{"compound": "diffusion of the pair of substitutional Al and a vacancy on Si sites along the (114)[1-10] symmetric tilt grain boundary in C11b MoSi2", "method": "RPBE", "remark": "not checked against measurements", "defect segregation energy, E_seg, from the MoSi₂ bulk to the boundary (negative for attraction) [eV]": -2.29}
{"compound": "diffusion of the interstitial F along the coincidence interface of tetragonal MoSi2(110) with Ta-terminated WC-type TaN(0001)", "system": "commensurate 4:9 interface supercell, rotated 0.1°, TaN strained 2.8%/2.5%", "method": "RPBE", "remark": "the same calculation in r2SCAN missed its lab check; an idealized interface", "defect segregation energy, E_seg, from the MoSi₂ bulk to the boundary (negative for attraction) [eV]": -3.64}
{"compound": "diffusion of the pair of substitutional B and a vacancy on Si sites along the coincidence interface of tetragonal MoSi2(110) with N-terminated TiN(111)", "system": "commensurate 4:9 interface supercell, rotated 0.1°, TiN strained 0.9%/0.6%", "method": "RPBE", "remark": "the same calculation in r2SCAN missed its lab check; an idealized interface", "defect segregation energy, E_seg, from the MoSi₂ bulk to the boundary (negative for attraction) [eV]": -2.09}
{"compound": "diffusion of the pair of substitutional S and a vacancy on Si sites along the coincidence interface of tetragonal MoSi2(110) with two sheets of graphene", "system": "matched at 4:13 surface cells, rotated by 13.9°, graphene strained by 2.1% and 1.8%", "method": "RPBE+D4", "remark": "the same calculation in r2SCAN missed its lab check; an idealized interface; may be too low, as the bulk's cell is small", "defect segregation energy, E_seg, from the MoSi₂ bulk to the boundary (negative for attraction) [eV]": -2.45}